First-principles data

According to HSE06, a (110) film of TiTaWAl (about 12 Å thick, with Cu for the outermost Al) has a calculated band-gap energy of 0.00 eV.

At the HSE06 level, the Br4 Cl2 Ir1 K2(001) surface in C2/m, no. 12 (17.5 Å thick layer) (remark: doubtful) shows a calculated band-gap energy of 0.91 eV.

According to HISS, the Ag5 Al1(010) surface in Cmmm, no. 65 (18.1 Å thick layer) has a calculated band-gap energy of 0.00 eV.

According to r²SCAN, the (001) surface of AgSn2Bi in Cmcm (8.5 Å film) has a calculated band-gap energy of 0.00 eV.

According to r2SCAN+rVV10, a sheet of NiCuS4 in C2/c (2 layers) has a calculated band-gap energy of 0.00 eV.

At the HSE06 level, the Nb2 Ta2 Ti1(110) surface in C2/m, no. 12 (13.0 Å thick layer) shows a calculated band-gap energy of 0.00 eV.

According to HISS, the (110) surface of Fe5O8 in C2/m (14.3 Å film) (remark: doubtful: the run may have ended in a false, metastable or unconverged electronic or spin state) has a calculated band-gap energy of 0.00 eV.

According to HSE12, the Ca1 Cl6 Cs1 Sb1(11-20) surface in P312, no. 149 (3.5 Å thick layer) has a calculated band-gap energy of 3.64 eV.